Calculated properties

La2AgAu3 (space group Fmmm)
functional: r2SCAN
calculated band gap: 0.00 eV

Zr5Mn4Zn (space group P4/mmm)
functional: r2SCAN
bulk modulus: 89 GPa

Hg4OF6 (space group P63mc)
functional: r2SCAN
elastic constant (C11): 131 GPa
elastic constant (C12): 93.9 GPa
elastic constant (C13): 77.1 GPa
elastic constant (C33): 123 GPa
elastic constant (C44): 15.1 GPa

V3Zn3Al (space group P63/m)
functional: r2SCAN
resistivity times mean free path along worst axis: 39.7 ×10⁻¹⁶ Ω m²

Fe2TcCl8 (space group C2/m)
functional: r²SCAN+U+rVV10
energy of formation: -0.99 eV/atom

La2Rh2Sn (space group Immm)
functional: r2SCAN
mean Bader basin volume (La): 22.2 Å³
mean Bader basin volume (Rh): 23.4 Å³
mean Bader basin volume (Sn): 26.1 Å³

Ag2BiInS4 (space group Pmn21)
functional: r²SCAN+rVV10
electron density of states mass: 0.75 m_e
effective density of conduction states at 300 K: 1.6e+19 per cm³
distance to the next conduction band: 0.00 eV
hole mass: 0.98 m_e
hole density of states mass: 1.0 m_e
effective density of valence states at 300 K: 2.6e+19 per cm³

V3O5F3 (space group Cc)
functional: r²SCAN+U
mean Bader basin volume (V): 6.9 Å³
mean Bader basin volume (O): 13.1 Å³
mean Bader basin volume (F): 12.9 Å³

Mg2MnBr6 (space group P-31m)
functional: r²SCAN+U+rVV10
distance to the next valence band of its spin: 0.00 eV

CaZn5Ga7 (space group Imm2)
functional: r2SCAN
nearest neighbours (Zn–Zn): 2.63 Å
nearest neighbours (Zn–Ga): 2.66 Å
nearest neighbours (Ga–Ga): 2.68 Å
nearest neighbours (Ca–Ga): 3.21 Å

CaMg2Au4 (space group I4/mmm)
functional: r2SCAN
shear modulus: 28.4 GPa
Young's modulus: 76.6 GPa
Poisson ratio: 0.35
density: 10.6 g/cm³
hydrostatic bulk modulus: 84.4 GPa
universal anisotropy index: 0.74

Na2CrNpO6 (space group P21/c), 237Np Mössbauer parameters
functional: r2SCAN
isomer shift against NpAl2 (Np): -79 mm/s

LaOsGeSi (space group P21/m)
functional: r2SCAN
states at Fermi level with spin-orbit coupling: 0.38 per eV per atom

CaZn3Ga2 (space group Immm)
functional: r2SCAN
nearest neighbours (Zn–Zn): 2.45 Å
nearest neighbours (Ga–Ga): 2.49 Å
nearest neighbours (Zn–Ga): 2.51 Å
nearest neighbours (Ca–Zn): 3.00 Å

Ta2Mo (space group I4/mmm)
functional: r2SCAN
energy of formation: -0.16 eV/atom

AgBSe2 (space group I-42d)
functional: r2SCAN
hole mass (in the ab plane): 0.69 m_e
hole mass (along c): 0.90 m_e

CeCd3 (space group Fm-3m)
functional: r2SCAN
reflectance (450 nm): 47 %
reflectance (550 nm): 54 %
reflectance (633 nm): 57 %
reflectance (650 nm): 57 %

CaFe2(PO4)2 (space group C2/c)
functional: r²SCAN+U
electrons per atom (filled shells, Fe 3d): 6.2
band centre from the valence band top (filled shells, Fe 3d): -3.36 eV
electrons per atom (filled shells, P 3p): 1.0
band centre from the valence band top (filled shells, P 3p): -6.61 eV
electrons per atom (filled shells, O 2p): 5.1
band centre from the valence band top (filled shells, O 2p): -4.40 eV

VRhPd2 (space group Pmmn)
functional: r2SCAN
energy of formation: -0.27 eV/atom

perovskite KUO3
functional: r²SCAN+U
nearest neighbours (U–O): 2.15 Å
nearest neighbours (K–O): 3.05 Å

CsNa2CuO2 (space group I4/mmm)
functional: HSE06
calculated band gap: 3.53 eV

Sc3Ir2In3 (space group P-62m)
functional: r2SCAN
colour CIELAB (L*): 80
colour CIELAB (a*): -1
colour CIELAB (b*): 7
colour CIELAB (C*): 7

BaZnSi (space group P63/mmc)
functional: r2SCAN
unscreened plasma energy of free electrons: 2.12 eV
least unscreened plasma energy over polarisations: 1.30 eV
lowest plasmon: 10.73 eV
sunlight absorbed by an opaque piece: 60 %
daylight through a 10 nm film: 44 %
width of hyperbolic range: 0.00 eV

YRh6Ge3Si (space group P-6m2)
functional: r2SCAN
field gradient Vzz (Si): 0.53 ×10²¹ V/m²
field gradient's asymmetry (Si): 0.00